Computed values

## CrAsTe in P213
r2SCAN results
remark: without LO-TO splitting
highest optical phonon frequency at Γ: 254 cm⁻¹